| Crystal | Space group | Functional | min. optical phonon freq. at Γ (imag. as negative) [1/cm] |
|---|---|---|---|
| Al<sub>3</sub>NbPtTi | Amm2, No. 38 | DFT-HSE06 | 118.6 |